First-principles data

Compound	System	Method	Remark	Result
Re(0001) with 1.0×10¹⁴ cm⁻² F adsorbed on the terrace	etch step *ReF5 + *F → ReF6(g) (the Re is an adatom, and takes F from the terrace), 1.05 nm² cell	transition-state theory on rev-vdW-DF2//r²SCAN+rVV10	not checked against measurements; a higher saddle may lie on the way; the products lie above the transition state	base-10 logarithm of the rate constant over the barrier, in s⁻¹, at 25 °C -4.8; base-10 logarithm of the rate constant over the barrier, in s⁻¹, at 250 °C 2.4; base-10 logarithm of the rate constant over the barrier, in s⁻¹, at 600 °C 6.3
Al(111) with 8.2×10¹⁴ cm⁻² H adsorbed on the terrace	etch step *AlH + *H → AlH2(g) (the Al is an adatom, and takes H from the terrace), 1.10 nm² cell	transition-state theory on r²SCAN+rVV10	not checked against measurements; the products lie above the transition state	base-10 logarithm of the rate constant over the barrier, in s⁻¹, at 25 °C 9.2; base-10 logarithm of the rate constant over the barrier, in s⁻¹, at 250 °C 11.0; base-10 logarithm of the rate constant over the barrier, in s⁻¹, at 600 °C 12.1
Ge(100)-(2×1) with H-Ge-Ge-H surface dimers	reaction Ge-H* + MoO2Cl2 → Ge-MoO2Cl* + HCl (ligand exchange on a hydrogen-ended surface), 1.28 nm² cell	transition-state theory on HSE06-D3(BJ)//r²SCAN+rVV10	not checked against measurements	log10 k_ads→TS (k in s⁻¹) at 300 °C 4.0; log10 k_ads→TS (k in s⁻¹) at 400 °C 5.3
H-terminated GaN(0001) apart from the reaction site	reaction NH2* + H* → NH3(g) (recombinative desorption) at two neighbouring top atoms (B-NH2 and Ga-H), H on three top atoms in four, 1.05 nm² cell	transition-state theory on rev-vdW-DF2//r²SCAN+rVV10	r2SCAN+rVV10 missed its lab check on barriers; the products lie above the transition state; the reference surface relaxed to a lower form	log k (base 10, s⁻¹), 700 °C 6.7; log k (base 10, s⁻¹), 900 °C 7.8; log k (base 10, s⁻¹), 1100 °C 8.5
(101) face of α-cristobalite (SiO2) bearing 4.9 single silanols (≡Si–OH) per square nanometre	reaction O-H* + SiH3(NMe2) → O-SiH3* + HNMe2 (first ligand exchange), 1.63 nm² cell	transition-state theory on r²SCAN+rVV10	this method missed its lab check on barriers	log10 surface reaction rate constant (s⁻¹, from the adsorbed state, 300 °C) 8.0; log10 surface reaction rate constant (s⁻¹, from the adsorbed state, 400 °C) 8.5
otherwise clean Si(001)-2×1, with its top layer of Ge	reaction SiCl3* → SiCl2* + Cl* (decomposition of an adsorbed fragment; the group's Cl moves to a surface Ge atom that is two bonds from its site, and its Si atom bonds to a surface Ge atom that is two bonds from its site) at the two atoms of one dimer (Ge-SiCl3 and Ge-Cl), 2.36 nm² cell	transition-state theory on r²SCAN+rVV10	this method missed its lab check on barriers; a state with two lone dangling bonds may have a lower, spin-polarized form	log k (base 10, s⁻¹), 400 °C 3.5; log k (base 10, s⁻¹), 600 °C 5.7; log k (base 10, s⁻¹), 800 °C 7.1; log k (base 10, s⁻¹), 1000 °C 8.1
clean silicon (001) 2×1 surface with one gallium atom just beneath the site	reaction Si2H6(g) → Si2H5* + H* (dissociative adsorption) at the two atoms of one dimer (bare Si and bare Si), 2.36 nm² cell	transition-state theory on HSE06-D3(BJ)//r²SCAN+rVV10	r2SCAN+rVV10 missed its lab check on barriers	log10 k_ads→TS (k in s⁻¹) at 1000 °C 11.6
otherwise hydrogen-covered silicon (110) surface	reaction PH2C(CH3)3(g) → PHC(CH3)3* + H* (dissociative adsorption) at two bonded surface atoms (bare Si and bare Si), 1.25 nm² cell	transition-state theory on HSE06-D3(BJ)//r²SCAN+rVV10 with a CCSD(T) cluster correction	r2SCAN+rVV10 missed its lab check on barriers	log10 k_ads→TS (k in s⁻¹) at 400 °C 6.6; log10 k_ads→TS (k in s⁻¹) at 600 °C 8.1; log10 k_ads→TS (k in s⁻¹) at 800 °C 9.1; log10 k_ads→TS (k in s⁻¹) at 1000 °C 9.8
hydroxylated α-Al2O3(0001), with 15.3 bridging OH per nm²	reaction Ru(chd)(CO)3 → Ru(chd)(CO)2* + CO (neutral ligand's displacement; chd = 1,3-cyclohexadiene), 1.37 nm² cell	transition-state theory on rev-vdW-DF2//r²SCAN+rVV10	not checked against measurements; a higher saddle may lie on the way; a lower path may exist; the saddle may be that of another motion	log10 k_ads→TS (k in s⁻¹) at 100 °C -13.0; log10 k_ads→TS (k in s⁻¹) at 200 °C -7.3; log10 k_ads→TS (k in s⁻¹) at 300 °C -3.7; log10 k_ads→TS (k in s⁻¹) at 400 °C -1.1
biaxially strained (−1.5%) clean Si(001)-(2×1)	reaction N (adatom) + Si (top layer) → N (top layer) + Si (adatom) (an adatom's exchange into the top layer), 2.29 nm² cell	transition-state theory on HSE06-D3(BJ)//r²SCAN+rVV10	not checked against measurements	log k (base 10, s⁻¹), 400 °C 5.4; log k (base 10, s⁻¹), 600 °C 7.2; log k (base 10, s⁻¹), 800 °C 8.3; log k (base 10, s⁻¹), 1000 °C 9.1
amorphous InGaZnO4 with 6.9 OH/nm²	reaction O-GaMe2* + H2O → O-GaMe(OH)* + CH4 (co-reactant's ligand exchange; following O-H* + GaMe3 → O-GaMe2* + CH4; the grafted Ga is bonded to two O of the surface), 1.16 nm² cell	transition-state theory on rev-vdW-DF2//r²SCAN+rVV10	r2SCAN+rVV10 missed its lab check on barriers; a lower path may exist; one patch of a glass that a learned potential made; other bonds change too; the barrier may be largely the molecule's release from another site	log10 k_ads→TS (k in s⁻¹) at 300 °C 1.2; log10 k_ads→TS (k in s⁻¹) at 400 °C 2.9
H-covered AlN(000-1)	reaction H* + H* → H2(g) (recombinative desorption) at two neighbouring top atoms (N-H and N-H), H on three top atoms in four, 1.00 nm² cell	transition-state theory on rev-vdW-DF2//r²SCAN+rVV10	r2SCAN+rVV10 missed its lab check on barriers; a spin crossing wasn't calculated; its electronic state is in doubt; the path was followed in a higher electronic state	log k (base 10, s⁻¹), 1100 °C -2.9; log k (base 10, s⁻¹), 1350 °C -0.2; log k (base 10, s⁻¹), 1600 °C 1.9